| crystal | system | functional | remark | result |
|---|---|---|---|---|
| gaseous IrF2Cl2⁺ | singlet, cation of: dichlorodifluoroiridium | ωB97X-D3(BJ) | a ground state's spin is unsure | zero point energy (ZPE) 0.184 eV; lowest harmonic vibrational frequency 62 1/cm; highest harmonic vibrational frequency 755 1/cm |
| gaseous SnEt3Cl⁺ | doublet, cation of: chlorotriethyltin | ωB97X-D3(BJ) | - | zero point energy (ZPE) 5.324 eV |
| gaseous IrMe(CO)2⁺ | doublet, cation of: dicarbonyl(methyl)iridium | ωB97X-D3(BJ) | - | zero point energy (ZPE) 1.460 eV |
| gaseous W(CO)2(PH3)⁻ | doublet, anion of: dicarbonyl(phosphine)tungsten | ωB97X-D3(BJ) | - | zero point energy (ZPE) 1.211 eV |
| gaseous Mo(NH2)4 | name: tetraamidomolybdenum | ωB97X-D3(BJ) | - | zero point energy (ZPE) 2.805 eV |
| gaseous AsOCl2⁺ | singlet, cation of: dichlorooxoarsenic | ωB97X-D3(BJ) | - | zero point energy (ZPE) 0.171 eV |
| gaseous YCl3(SMe2)⁺ | doublet, cation of: trichloro(dimethyl sulfide)yttrium | ωB97X-D3(BJ) | - | zero point energy (ZPE) 2.195 eV |
| gaseous GeMeBr⁺ | doublet, cation of: bromo(methyl)germanium | ωB97X-D3(BJ) | - | zero point energy (ZPE) 0.997 eV; lowest harmonic vibrational frequency 79 1/cm; highest harmonic vibrational frequency 3211 1/cm |